Simulation summary

Q: What does PBEsol on HSE06 geometries give for Ca on Ga's site next to interstitial H in β-Ga2O3 (C2/m) (charge +1, spin 1/2, on the Ga site with 6 O at a mean 2.00 Å, about C1 symmetry, nucleus: Ga with 6 O at 1.94 to 2.07 Å, 4.39 Å from the atom with the most spin)?
A: The ⁶⁹Ga quadrupole coupling constant is 12.4 MHz and the Voronoi atomic spin population ρ is 0.000 electrons.

Task: estimate the LAK on r2SCAN geometries result for an O atom (bonded to 3 Ga; 3.28 Å from the defect) at an O vacancy (charge +2; the missing O was bonded to 3 Ga; nearest metals Ga at 2.0 Å, Ga at 2.2 Å, Ga at 2.2 Å, Ga at 3.1 Å and Ga at 3.6 Å) in amorphous oxide of Ga and Zn in the atomic ratio 5:1 (remark: such values missed their lab check; a learned potential made the glass; the sign means little, as η is near 1).
Answer: ¹⁷O quadrupolar coupling constant C_Q 3.96 MHz

Q: What does rev-vdW-DF2 give for an ordered monolayer of the alcohol C18H38O (R-OH → RO* + ½ H2, R = octadecyl) on bare Co(0001) substrate (4.76 molecules/nm², 1 per cell) (remark: not checked against measurements)?
A: The SAM formation energy per molecule vs the unfunctionalized surface and gas-phase precursor (negative if exothermic) is -2.25 eV, the area-normalized reaction energy with respect to the uncoated substrate and the vapor (negative values favorable) is -10.7 eV/nm² and the WF of the uncoated surface is 5.23 eV.

Task: estimate the optB88-vdW//rev-vdW-DF2 result for the reaction NH3* → NH2* + H* on Mo(110) precovered with 6.2 I per nm² (1.12 nm² cell) (remark: the same calculation in rev-vdW-DF2 missed its lab check on clean surfaces' barriers).
Answer: reaction barrier measured from the adsorbed reactant 1.07 eV, reverse activation barrier from the separately adsorbed products 1.60 eV and transition-state energy relative to that on the clean surface, both referenced to the gas phase 0.46 eV

Task: estimate the HSE result for the H_i defect in MgZn7Se8 (F-43m, #216) (chemically ordered alloy).
Answer: distance between H and its nearest neighbor Se in the +1 charge state 1.48 Å and distance between H and its nearest neighbor Zn in the -1 charge state 1.69 Å

Task: estimate the PBEsol on HSE06 geometries result for the P_Si-Al_Si associate in zircon-type HfSiO4 (charge +1, spin 1/2, about Cs symmetry, nucleus: O with 1 Al at 1.81 Å and 2 Hf at 2.20 to 2.33 Å, with the most spin).
Answer: ¹⁷O isotropic hyperfine coupling constant -18.0 MHz, uniaxial hyperfine constant b of the oxygen-17 nucleus (A∥ = a + 2b) -71.3 MHz, ¹⁷O quadrupolar coupling constant CQ -6.94 MHz and Voronoi atomic spin population ρ 0.489 electrons

Q: What does ωB97X-D3(BJ) give for gaseous ZrPh(OMe)3 (name: trimethoxo(phenyl)zirconium)?
A: The Zr partial atomic charge (Hirshfeld) is 0.82 e, the Hirshfeld population charge on the phenyl ligand is -0.22 e and the charge on each OCH3 ligand (Hirshfeld) is -0.20 e.

Q: What does r2SCAN+rVV10//rev-vdW-DF2 give for the reaction CH3C(CH3)C(CH3)CH3* → CH3C(CH2)C(CH3)CH3* + H* on Al/Ru-terminated RuAl(110) (remark: not checked against measurements; the slab's lower magnetic state isn't used)?
A: The ΔEr (each adsorbed species calculated separately) is -0.74 eV.